* α-quartz SiO2(0001) with 9.7 geminal silanols per nm², recoil ejection of O from the surface, single recoil event of 12.93 eV, O knocked outward at 0° to the surface normal, starting 1.51 Å below the highest atom, 2 O-Si bonds to the substrate, 1.44 nm² supercell at 0 K: r²SCAN molecular dynamics magnetic moment within the O's atomic spheres (at 58.15 fs) 1.44 μB, magnetic moment within the O's atomic spheres (at 74.65 fs) 1.56 μB, magnetic moment within the O's atomic spheres (at 92.65 fs) 1.56 μB